DFT results

a-Si3N4 with 4.3 NH2/nm² and 4.3 NH/nm², reaction NH2* + EtSH → SEt* + NH3 (EtSH = ethanethiol), supercell area 1.16 nm², p_gas = 10 Pa by transition-state theory on HSE06-D3(BJ)//r2SCAN+rVV10 (remark: r2SCAN+rVV10 missed its lab check on sticking probabilities; its edge-sharing tetrahedra may be unusually reactive; one patch of a glass that a learned potential made; the slab has a lower form) -> Arrhenius activation energy of the surface reaction starting from the adsorbed state at 250 °C 1.13 eV, log10 of the rate constant from the adsorbed state in s⁻¹ at 250 °C 0.8, log10 of the backward rate constant (s⁻¹) at 250 °C 0.1, log10 of the reaction probability per surface collision at 250 °C -9.3
the gas-phase abstraction MoOCl3 + CH3 → MoOCl2 + CH3Cl by r2SCAN-D4//ωB97X-D3(BJ) (remark: the same calculation in ωB97M-V missed its lab check on transition metals' reaction enthalpies) -> ΔH_rxn at 298 K 10.6 kJ/mol
V8N (P4_2/mnm, #136), r2SCAN-optimized geometry by r2SCAN + Boltzmann transport with a constant mean free path (remark: not checked against measurements) -> transverse orbital magnetoresistance ratio averaged over three axes for field times mean free path of 100 T nm 3.9 %, transverse orbital magnetoresistance ratio averaged over three axes for field times mean free path of 1000 T nm 73 %, orbital magnetoresistance with field parallel to current (average of three axes, B times mean free path = 100 T nm) 1.6 %, orbital magnetoresistance with field parallel to current (average of three axes, B times mean free path = 1000 T nm) 24 %
reaction 7 Al(CH3)3(g) + TiF4(g) → Al3Ti(s) + 4 AlF(g) + 21 CH3(g) by r2SCAN+rVV10//rev-vdW-DF2 (remark: this method missed its lab check, putting depositions too far uphill) -> reaction energy (electronic) 40.00 eV, reaction free energy at 200 °C with each gas at 1 bar 27.22 eV, reaction free energy at 300 °C with each gas at 1 bar 24.96 eV, reaction free energy at 400 °C with each gas at 1 bar 22.72 eV
2H-tungsten(IV) sulfide, interstitial cobalt atom (Co_i) by r2SCAN+rVV10 with HSE06 band edges (remark: a lower state may be missing; such peaks were too low in GaN) -> emission maximum assuming radiative hole capture by a center of charge -1 0.79 eV
gaseous Pt(PMe3)⁺, doublet, cation of: (trimethylphosphine)platinum by ωB97X-D3(BJ) -> zero-point energy 3.149 eV
non-crystalline In–Ga–Zn oxide with [In]:[Ga]:[Zn] = 3:1:2, O atom (neighbours Zn at 1.96 Å (which has 4 O), Zn at 2.05 Å (4 O), In at 2.11 Å (5 O), In at 2.31 Å (6 O)), quenched sample no. 1, free of defects, convolved with a 1 eV broadening function, energies calibrated on the observed peak of ZnO by LAK with a full core hole on r2SCAN geometries (remark: such values missed their lab check; a learned potential made the glass) -> O K-edge absorption onset at a cross section of 0.25 Mb 531.53 eV, centre of gravity of the oxygen K-edge X-ray absorption spectrum over 528–548 eV 538.52 eV, O K-edge XAS peak position (1st of 4 peaks) 534.6 eV, absorption peak position E_peak at the O K edge (peak 2 of 4) 537.8 eV, E_peak (O K-edge absorption, peak 3 of 4) 540.4 eV, O K-edge NEXAFS peak position (4th of 4) 547.0 eV
isolated Ni⁰–Ge⁰ atom pair, lowest-energy spin-unrestricted solution found by scalar-relativistic r2SCAN -> total spin squared ⟨S²⟩ at an interatomic distance of 0.6 Å 2.01, total spin squared ⟨S²⟩ at an interatomic distance of 0.7 Å 2.01, total spin squared ⟨S²⟩ at an interatomic distance of 0.8 Å 2.01, total spin squared ⟨S²⟩ at an interatomic distance of 0.9 Å 2.10, total spin squared ⟨S²⟩ at an interatomic distance of 1 Å 2.28, total spin squared ⟨S²⟩ at an interatomic distance of 1.1 Å 2.01
the reaction Al(CH3)Cl* → AlCl* + CH3* on Al/Ni-terminated NiAl(110) by harmonic transition-state theory on r2SCAN+rVV10//rev-vdW-DF2 (remark: the same calculation in rev-vdW-DF2 missed its lab check on barriers) -> log10(kf/s⁻¹) at 200 °C 4.4, log10(kf/s⁻¹) at 300 °C 5.7, log10(kf/s⁻¹) at 400 °C 6.7, base-10 logarithm of the per-site reverse rate constant in s⁻¹ at 300 °C and unit coverages 10.2
gaseous WF6(PMe3) by PBE0-D3(BJ) -> total dipole moment 7.46 D, E_HOMO -8.30 eV, computed HOMO–LUMO gap 5.35 eV, ZPE correction to the electronic energy 341.4 kJ/mol, S°_298 518 J/(mol K), strongest IR band position (harmonic) 668 cm⁻¹
2H-molybdenum(IV) selenide (P6_3/mmc, #194), magnesium substituting for molybdenum (Mg_Mo), at the chemical-potential limit giving the lowest formation energy, Δμ(Mg) = -2.88 eV, Δμ(Mo) = -2.13 eV (elemental references) by r2SCAN+rVV10 with HSE06 band edges (remark: the defect may not keep this charge in a larger cell; not checked against measurements) -> ΔEf(q = +2) with the Fermi energy at the VBM 4.16 eV, ΔEf(q = +1) with the Fermi energy at the VBM 3.86 eV
melt-quenched amorphous InGaZnO4 (quench rate 3 K/ps), hydroxyl's O at interstitial H (charge +1) by r2SCAN with a full core hole (remark: such values missed their lab check; a learned potential made the glass; most sites include a lasting rearrangement of the glass) -> normalized first moment of the O K-edge XAS over 528–548 eV (1 eV broadening, energy axis aligned to the experimental ZnO peak, highest of 15 sites) 539.66 eV, 1σ spread of the O K-edge absorption centroid over 15 sites 0.24 eV, O K-edge onset shift relative to the same atom without the defect, averaged over 15 sites 1.76 eV, change in onset energy of an atom's O K-edge absorption on introducing the defect, lowest of 15 sites 1.29 eV, change in onset energy of an atom's O K-edge absorption on introducing the defect, highest of 15 sites 2.36 eV, standard deviation (1σ) of the O K-edge absorption onset shift over 15 sites 0.32 eV